optB88-vdW predicts that a Sb atom occupying an As lattice site (Sb<sub>As</sub>) in BaScAs [P4/nmm] (1 out of 8) has a density of states N(E) averaged over approximately E<sub>F</sub> ± 0.4 eV of 1.040 states/eV per atom.

DFT (LDA) gives a Pb atom occupying a Sb lattice site (Pb<sub>Sb</sub>) (4-fold site) in Ba<sub>2</sub>Cu<sub>4</sub>AsSb<sub>3</sub> [C222] (1 out of 9) a density of states N(E) averaged over approximately E<sub>F</sub> ± 0.4 eV of 0.340 states/eV per atom.